{"compound": "InYAl", "space_group": "P63/mmc", "method": "OFR2", "theoretical bandgap [eV]": 0.00}
{"compound": "Ca₃PbS₄", "space_group": "P4/mmm", "method": "TASK", "theoretical bandgap [eV]": 2.13}
{"compound": "NaPd2", "space_group": "Fd-3m", "method": "r2SCAN+SOC", "formation energy per atom [eV per atom]": -0.18}
{"compound": "La2GaSi2", "space_group": "P4/mbm", "method": "HISS", "remark": "without LO-TO splitting", "highest optical phonon frequency at Γ [cm^-1]": 405}
{"compound": "Sr₂MgSe₃", "space_group": "P3̄m1", "method": "PBEsol", "average electron effective mass [m₀]": 0.39}
{"compound": "Lu2CN2O2", "space_group": "P63/mmc", "method": "PBEsol", "isotropic shear modulus μ (Hill approximation) [GPa]": 30.43, "E_VRH [GPa]": 85.06, "elastic modulus C11 [GPa]": 199.9, "elastic modulus C12 [GPa]": 101.1, "elastic modulus C13 [GPa]": 96.47}
{"compound": "BeZnS₂", "space_group": "P4̄m2", "method": "PBE0", "theoretical bandgap [eV]": 4.83}
{"compound": "Sc₃CuGa₂AlGe₂", "space_group": "Amm2", "method": "r2SCAN+SOC", "V/N [A^3/atom]": 17.1}
{"compound": "Ti₅MoCN₅", "space_group": "P3m1", "method": "SevenNet-0 (machine-learned potential)", "remark": "without LO-TO splitting", "highest optical phonon frequency at Γ [cm^-1]": 621}
{"compound": "Y₄Ti₄Ga₃Ge", "space_group": "I4mm", "method": "PET-OMat-S (machine-learned potential)", "isotropic shear modulus μ (Hill approximation) [GPa]": 36.93, "E_VRH [GPa]": 94.73, "elastic modulus C11 [GPa]": 147.5, "elastic modulus C12 [GPa]": 31.28, "elastic modulus C13 [GPa]": 44.48, "elastic modulus C33 [GPa]": 119.4}
{"compound": "Mn₃Pb", "space_group": "Fm3̄m", "method": "HISS", "remark": "not the ground state; without LO-TO splitting", "highest optical phonon frequency at Γ [cm^-1]": 156}
{"compound": "Sc₄IrAu", "space_group": "P4/mmm", "system": "in the Ti₄IrAu lattice", "method": "PBEsol+SOC", "remark": "doubtful", "density of states within about 0.2 eV of the Fermi energy [states/eV per atom]": 1.879}